Computed values

Formula  Symmetry  System  Theory  Remark  Surface energy γ [J/m2]  measured
Al2 As1 P1  P3m1  (11-20) surface, 7.9 Å film  DFT (LDA)  doubtful: it includes the strain energy of another functional's geometry  0.89  -
ThCr2Si2-type BaCu2S2  -  (100) surface, 7.7 Å film  DFT-PBE  doubtful: it includes the strain energy of another functional's geometry  0.61  -
Ag2 Nb1 O6 Ta1  R-3  (11-20) surface, 8.2 Å film  DFT (LDA)  doubtful: it includes the strain energy of another functional's geometry  1.40  -
Au1 P2 Tl1  R3m  (11-20) surface, 8.1 Å film  DFT-PBEsol  -  0.44  -
rock-salt LaSb  Fm-3m  (110) surface, 11.4 Å film  DFT (r2SCAN)  doubtful: it includes the strain energy of another functional's geometry  1.04  -
LiGaS2  Pna21  (010) surface, 7.9 Å film  PET-OMat-S (machine-learned potential)  -  0.43  -
CoRu  Cmcm  (001) surface, 7.8 Å film  MACE-MPA-0 (machine-learned potential)  -  2.53  -
MnP-type RuAs  -  (001) surface, 6.3 Å film  DFT-PBEsol  -  1.67  -
C1 Hf1 N2 Ti2  Imm2  (010) surface, 6.5 Å film  DFT (LDA)  doubtful: it includes the strain energy of another functional's geometry  1.90  -
B2 Fe1 Ni1  P2_1/m  (010) surface, 9.0 Å film  PET-OMat-S (machine-learned potential)  -  2.81  -
S1 Sn1  Pnma  (010) surface, 8.0 Å film  DFT (LDA)  doubtful: it includes the strain energy of another functional's geometry  0.51  -
Al1 O3 Sc1  R-3  (11-20) surface, 7.5 Å film  DFT (LDA)  -  1.82  -
Co1 Cu1  P2/m  (001) surface, 22.3 Å film  SevenNet-0 (machine-learned potential)  -  1.53  -
Cl2 Hg3 O2  P2_1/c  (010) surface, 10.6 Å film  PBE+D3  doubtful: it includes the strain energy of another functional's geometry  0.39  -
Mg4 O7 Zn3  C2/m  (001) surface, 13.4 Å film  DFT (r2SCAN)  -  1.50  -
Al2S3  R-3c  (10-11) surface, 7.5 Å film  r2SCAN+D4  doubtful: it includes the strain energy of another functional's geometry  0.37  -
Fe  Fm-3m  (110) surface, 10.8 Å film  PW91  doubtful  3.42  Fe (δ, Im-3m): mean surface energy 1.91 J/m² (at melting point, in argon, zero creep)
Al1 As1 Ga1 Sb1  P3m1  (11-20) surface, 4.2 Å film  SevenNet-0 (machine-learned potential)  -  0.35  -
Mg1 Ru1 Y1  Cmcm  (010) surface, 13.6 Å film  PET-OMAD-S (machine-learned potential)  -  1.24  -
Al4AsSb3  Cm  (010) surface, 6.4 Å film  SevenNet-0 (machine-learned potential)  -  0.44  -
Co1 Ge1 Pt1 Si1  Pmn2_1  (100) surface, 8.7 Å film  DFT-PBEsol  -  2.02  -
MnP-type NiGe  -  (001) surface, 11.5 Å film  DFT-PBEsol  -  1.69  -
Fe3Co3NiPd2  P31m  (10-10) surface, 15.4 Å film  EAM (force field)  -  1.90  -
Pd2GeSi  P4/mmm  (110) surface, 8.6 Å film  DFT-PBE  -  0.58  -